Calculated properties

Q: What does MACE-MPA-0 (machine-learned potential) give for LaGeGa (space group I-4m2) (remark: without LO-TO splitting)?
A: The highest optical phonon frequency at Γ is 239 cm^-1.

Q: What does AM05 give for Sn2PbSeTe2 (space group P3m1)?
A: The atomic volume is 30 Å3/atom.

Q: What does WC give for TaCu (space group P4/mmm)?
A: The density of states N(E) averaged over approximately EF ± 0.2 eV is 0.882 states/eV per atom.

Task: estimate the PET-MAD-S 1.6+D3(BJ) (machine-learned potential) result for Zn5Hg2SeTe6 (space group Imm2).
Answer: GH 20.58 GPa, Hill-averaged Young's modulus 53.98 GPa, Voigt-Reuss-Hill Poisson ratio ν_VRH 0.312, longitudinal sound velocity vl (polycrystalline) 3.409 km/s, transverse sound velocity vt of the polycrystalline aggregate 1.783 km/s and Debye temperature ΘD from the average sound velocity 193.7 K